Computed values

We ran r2SCAN on Y₆In₂BO (Fm3̄m, no. 225) and found that its distance between the nearest yttrium and oxygen atoms is 2.45 Å, its distance between the nearest yttrium and boron atoms is 2.47 Å and its distance between the nearest yttrium and indium atoms is 3.47 Å.

When Y₂PtAl (P2₁/m, no. 11) is calculated with r2SCAN, the distance between the nearest platinum and aluminum atoms is 2.71 Å and the distance between the nearest yttrium and platinum atoms is 2.88 Å.

We ran r2SCAN on Rh₂IrPt (Pmmm, no. 47) and found that its dNN(Rh–Rh) is 2.64 Å, its distance between the nearest rhodium and iridium atoms is 2.70 Å and its dNN(Pt–Pt) is 2.72 Å.

When Fe₄NiPd₁₅ (P4/mmm, no. 123) is calculated with r2SCAN, the distance between the nearest iron and palladium atoms is 2.68 Å, the dNN(Pd–Pd) is 2.72 Å and the distance between the nearest nickel and palladium atoms is 2.73 Å.

When Cd₂ZnCl₆ (C2/c, no. 15) is calculated with r²SCAN+rVV10, the distance between the nearest zinc and chlorine atoms is 2.28 Å and the distance between the nearest cadmium and chlorine atoms is 2.49 Å.

We ran r2SCAN on HfZr2NbO (P4/mmm) and found that its distance between the nearest hafnium and oxygen atoms is 2.19 Å, its distance between the nearest zirconium and oxygen atoms is 2.26 Å and its distance between the nearest zirconium and niobium atoms is 3.15 Å.

When Rb₂SrUTe₄ (P2/m, no. 10) is calculated with r²SCAN+rVV10, the distance between the nearest uranium and tellurium atoms is 3.04 Å, the distance between the nearest strontium and tellurium atoms is 3.30 Å and the distance between the nearest rubidium and tellurium atoms is 3.56 Å.

We ran r2SCAN on Yb2Ag7 (Cmcm) and found that its dNN(Ag–Ag) is 2.72 Å and its distance between the nearest ytterbium and silver atoms is 3.17 Å.

We ran r2SCAN on Pd₂AuSn₄ (C2/m, no. 12) and found that its distance between the nearest palladium and tin atoms is 2.69 Å and its distance between the nearest gold and tin atoms is 2.80 Å.

When GeCPH₆Cl₃ (P1, no. 1) is calculated with r²SCAN+rVV10, the distance between the nearest carbon and hydrogen atoms is 1.09 Å, the distance between the nearest phosphorus and hydrogen atoms is 1.40 Å and the distance between the nearest germanium and chlorine atoms is 2.33 Å.

When PtAgAu₂Sn₆ (P2₁/c, no. 14) is calculated with r2SCAN, the distance between the nearest platinum and tin atoms is 2.68 Å, the distance between the nearest gold and tin atoms is 2.73 Å and the distance between the nearest silver and tin atoms is 2.82 Å.

We ran r²SCAN+rVV10 on Y₄AuAsTe₂ (P2/m, no. 10) and found that its distance between the nearest yttrium and arsenic atoms is 2.88 Å, its distance between the nearest yttrium and gold atoms is 2.89 Å and its distance between the nearest yttrium and tellurium atoms is 3.10 Å.

When K₂PdPuO₆ (I4/mmm, no. 139) is calculated with r2SCAN, the distance between the nearest plutonium and oxygen atoms is 1.84 Å, the distance between the nearest palladium and oxygen atoms is 1.94 Å and the distance between the nearest potassium and oxygen atoms is 2.89 Å.

When RbLiTl₂Te₂ (Pmc2₁, no. 26) is calculated with r²SCAN+rVV10, the distance between the nearest lithium and tellurium atoms is 2.71 Å, the distance between the nearest thallium and tellurium atoms is 3.26 Å and the distance between the nearest rubidium and tellurium atoms is 3.57 Å.

We ran r2SCAN on Y₃AuZn (Cmcm, no. 63) and found that its distance between the nearest yttrium and zinc atoms is 3.03 Å and its distance between the nearest yttrium and gold atoms is 3.06 Å.

We ran r2SCAN on Y₃In₂Ga₃O₁₂ garnet and found that its distance between the nearest gallium and oxygen atoms is 1.85 Å, its distance between the nearest indium and oxygen atoms is 2.15 Å and its distance between the nearest yttrium and oxygen atoms is 2.38 Å.

We ran r2SCAN on TiIr₆Ga₅ (Immm, no. 71) and found that its distance between the nearest iridium and gallium atoms is 2.61 Å and its distance between the nearest titanium and iridium atoms is 2.66 Å.

When K₃NiBrF₆ (P4/mbm, no. 127) is calculated with r²SCAN+U, the distance between the nearest nickel and fluorine atoms is 1.78 Å, the distance between the nearest potassium and fluorine atoms is 2.79 Å and the distance between the nearest potassium and bromine atoms is 3.01 Å.

We ran r²SCAN+rVV10 on C₇H₁₁N₃O₂S (P1̄, no. 2) and found that its distance between the nearest carbon and hydrogen atoms is 1.08 Å, its distance between the nearest oxygen and nitrogen atoms is 1.24 Å, its distance between the nearest carbon and nitrogen atoms is 1.34 Å and its distance between the nearest hydrogen and sulfur atoms is 1.35 Å.

We ran r2SCAN on Nb2Pd9Zn (P4/mmm) and found that its distance between the nearest niobium and palladium atoms is 2.68 Å, its dNN(Pd–Pd) is 2.75 Å and its distance between the nearest palladium and zinc atoms is 2.77 Å.

When K₂WO₂F₄ (C2/m, no. 12) is calculated with r2SCAN, the distance between the nearest tungsten and oxygen atoms is 1.81 Å, the distance between the nearest tungsten and fluorine atoms is 1.92 Å and the distance between the nearest potassium and fluorine atoms is 2.81 Å.

When K₂PtO₃ (P6₃/mcm, no. 193) is calculated with r2SCAN, the distance between the nearest platinum and oxygen atoms is 2.06 Å and the distance between the nearest potassium and oxygen atoms is 2.70 Å.

When Ag₆(AsF₆)F₆ (R3̄, no. 148) is calculated with r2SCAN, the distance between the nearest arsenic and fluorine atoms is 1.75 Å and the distance between the nearest silver and fluorine atoms is 2.19 Å.

When Mg₃MnSe₄ (Pmn2₁, no. 31) is calculated with r²SCAN+rVV10, the distance between the nearest manganese and selenium atoms is 2.54 Å and the distance between the nearest magnesium and selenium atoms is 2.56 Å.